Si-terminated ZrSi2(021) with one Zr atom 1.1 Å below the surface replaced by B (axes c < a < b, B relaxes off the site) was studied in rev-vdW-DF2 (remark: this method missed its lab check on pure metals; metastable, as a structure with a displaced host atom lies over 1 eV lower; reference state: a host atom moved far off its site; reference state: metastable, as the impurity lies lower away from the site), where its segregation energy ΔE_seg referenced to a like site 4.6 Å beneath the surface (negative values favour this site) equals -1.02 eV.